* Cs2Rb2TeSe [Imma]: HSE06 (remark: doubtful: it includes the strain energy of another functional's geometry) formation energy from the elements -1.14 eV atom⁻¹
* BaAg₂O₂ [I4₁/amd]: WC CBM effective mass 0.82 m0
* ordered Cu₂HgSi₀.₅Ge₀.₅S₂Se₂ [P1]: MACE-MPA-0 (machine-learned potential) mean atomic volume 21.9 Å³ per atom
* Ca₂Nb₂O₇ [C2/m]: HSE06 a-axis lattice constant 6.749 Å, length of lattice vector b 9.712 Å, c 5.486 Å, crystal density 3.558 g/cc, mean NN distance 1.931 Å, β (conventional cell) 101.2 degrees; vs lab value: Ca2Nb2O7 (phase not stated): density 4.496 g/cm³ (from XRD lattice parameters)